We ran PBEsol on Si: the Si(001) surface with 1 Al and 3 N added, structure ada4a7 and found that its energy from the start is 0.65 eV.